First-principles data

Crystal  Space group  System  Theory  Remark  Electron effective mass [electron masses]
triclinic C<sub>30</sub>H<sub>12</sub>O<sub>4</sub>  No. 2  at 6 GPa  HSE06+D3  doubtful  1.92
PtBaO3  P6322, #182  -  hybrid DFT (HSE06)  doubtful  1.45
monoclinic GeSSeSn  No. 6  -  HLE16  -  0.37
tetragonal FeGa<sub>3</sub> (iron trigallide)  No. 136  -1.5% uniaxial strain along [100]  DFT (PBEsol)  -  0.86
SrCu2O2  I41/amd  -1% biaxial strain in the (001) plane  DFT (r2SCAN)  -  0.32
CdSnCl6  R-3  -  DFT (PBEsol)  -  0.45
tetragonal AgNa<sub>2</sub>Se<sub>4</sub>V  No. 121  -  rSCAN  -  1.32
chalcopyrite CuGaTe2  I-42d  -  DFT (PBEsol)  -  0.04
tetragonal Ba<sub>5</sub>Hf<sub>4</sub>O<sub>13</sub>  No. 139  -  DFT (r2SCAN)  -  0.51
rhombohedral Br<sub>2</sub>H<sub>6</sub>SSe  No. 160  -0.5% biaxial strain in the (0001) plane  DFT (LDA)  -  0.32
trigonal SSe<sub>4</sub>Sn<sub>6</sub>Te  No. 156  -  DFT (r2SCAN)  doubtful: the gap is so narrow that the bands may be inverted  0.12
polar orthorhombic zirconium(IV) oxide  -  +4.5% shear strain between [010] and [100]  mBJ  doubtful  1.50
orthorhombic Al<sub>4</sub>Ga<sub>2</sub>InP<sub>7</sub>  No. 44  -  DFT (PBEsol)  -  0.37
orthorhombic Ag<sub>2</sub>Cl<sub>5</sub>In  No. 63  -  DFT (PBEsol)  -  0.39
trigonal Na<sub>2</sub>Sb<sub>2</sub>Th  No. 164  -  SOGGA11  -  0.43
rhombohedral HfMgO<sub>6</sub>Sc<sub>2</sub>  No. 146  -  hybrid DFT (HSE06)  -  1.91